Computed values

Compound; Symmetry; Theory; Result
La4MnSn8; Pmm2; DFT (r2SCAN); "mean Bader atomic volume of lanthanum 24.5 Å³; mean Bader atomic volume of manganese 16.8 Å³; mean Bader atomic volume of tin 32.6 Å³"
Zr2MnGa; P4/mmm; DFT (r2SCAN); "mean Bader atomic volume of zirconium 17.3 Å³; mean Bader atomic volume of manganese 19.6 Å³; mean Bader atomic volume of gallium 21.5 Å³"
Ba2Mg6Zn; C2/m; DFT (r2SCAN); "mean Bader atomic volume of barium 32.6 Å³; mean Bader atomic volume of magnesium 26.3 Å³; mean Bader atomic volume of zinc 42.8 Å³"
BaYPd2Ga2; P-3m1; DFT (r2SCAN); "mean Bader atomic volume of barium 29.1 Å³; mean Bader atomic volume of yttrium 15.0 Å³; mean Bader atomic volume of palladium 26.9 Å³; mean Bader atomic volume of gallium 21.6 Å³"
HfNb2Be9; R-3m; DFT (r2SCAN); "mean Bader atomic volume of hafnium 14.7 Å³; mean Bader atomic volume of niobium 16.3 Å³; mean Bader atomic volume of beryllium 9.2 Å³"
HfTa2Al2; P4/mbm; DFT (r2SCAN); "mean Bader atomic volume of hafnium 16.0 Å³; mean Bader atomic volume of tantalum 21.3 Å³; mean Bader atomic volume of aluminum 14.0 Å³"
SrIn3Al; I4mm; DFT (r2SCAN); "mean Bader atomic volume of strontium 22.0 Å³; mean Bader atomic volume of indium 31.4 Å³; mean Bader atomic volume of aluminum 19.6 Å³"
ScTaFeRu; P4mm; DFT (r2SCAN); "mean Bader atomic volume of scandium 10.2 Å³; mean Bader atomic volume of tantalum 14.0 Å³; mean Bader atomic volume of iron 16.7 Å³; mean Bader atomic volume of ruthenium 20.6 Å³"
HfNbGeC; P-3m1; DFT (r2SCAN); "mean Bader atomic volume of hafnium 12.9 Å³; mean Bader atomic volume of niobium 13.2 Å³; mean Bader atomic volume of germanium 21.5 Å³; mean Bader atomic volume of carbon 12.7 Å³"
Ba4CeRh3O12; C2/m; DFT (r2SCAN); "mean Bader atomic volume of barium 22.9 Å³; mean Bader atomic volume of cerium 14.7 Å³; mean Bader atomic volume of rhodium 10.3 Å³; mean Bader atomic volume of oxygen 12.8 Å³"
SrPdIn3; Pnma; DFT (r2SCAN); "mean Bader atomic volume of strontium 20.8 Å³; mean Bader atomic volume of palladium 23.1 Å³; mean Bader atomic volume of indium 27.0 Å³"
NdSI; R-3m; r2SCAN+rVV10; "mean Bader atomic volume of neodymium 19.9 Å³; mean Bader atomic volume of sulfur 29.6 Å³; mean Bader atomic volume of iodine 51.1 Å³"